crystal & symmetry & case & method & result \\
\hline
zinc silicon nitride (ZnSiN2) & R-3m, #166 & (0001)-plane biaxial strain: +1.6%, cell clamped out of plane & mBJ & directional harmonic mean hole mass ⟨1/m_h*⟩⁻¹ 0.753 m_e \\
iridium (Ir) & - & (001)-plane biaxial strain: +3%, cell clamped out of plane & DFT-PBEsol & product of resistivity and electron mean free path in the ab plane 3.719 10⁻¹⁶ Ω m²; ρ_0 × λ (∥ c) 3.981 10⁻¹⁶ Ω m²; strain-induced change in total energy 64.37 meV/atom; average in-plane stress (tensile positive) 22.62 GPa \\